{"compound": "TaNbW2As8 (tantalum niobium tungsten arsenide)", "space_group": "Cm", "method": "r²SCAN", "heat of formation [eV/atom]": -0.32}
{"compound": "ZnGeN2 (zinc germanium nitride)", "space_group": "Ima2", "system": "under 10 GPa pressure", "method": "r²SCAN", "longest center-to-vertex distance in the Zn coordination polyhedron [angstrom]": 2.052, "change in cell volume [%]": -11.40}
{"compound": "ZrTaSiN", "space_group": "R3m", "method": "MACE-MPA-0 (machine-learned potential)", "remark": "without LO-TO splitting", "highest Γ-point phonon frequency [cm-1]": 343}
{"compound": "cubic aluminum nitride", "space_group": "F-43m", "method": "GGA-PBE", "lattice constant a [angstrom]": 4.401, "ρ_calc [g/cm3]": 3.194, "avg. NN distance r_NN [angstrom]": 1.906, "experiment": "a = 4.38 Å (zincblende, metastable polytype); AlN (hexagonal, P63mc): density 3.26 g/cm³ (theoretical)"}
{"compound": "YVTe4 (yttrium vanadium telluride)", "space_group": "P-6m2", "system": "under 1.5 GPa pressure", "method": "GGA-PBE", "atomic volume [A^3/atom]": 28.9}
{"compound": "wurtzite GaP", "space_group": "P63mc", "system": "-1.5% biaxial strain in the (0001) plane", "method": "RPBE", "m_e* [mₑ]": 0.33, "experiment": "unstrained GaP (F-43m): electron mass 0.35 m_e (298 K)"}
{"compound": "SnGeO2Se2", "space_group": "Cmmm", "system": "on the lattice of SnGeO2S2", "method": "GGA-PBE", "DOS within ~0.2 eV of E_F [states/eV per atom]": 0.236}
{"compound": "Pb2CdS3 (lead cadmium sulfide)", "space_group": "P-3m1", "method": "WC", "computed minimum vertical band gap [eV]": 0.575}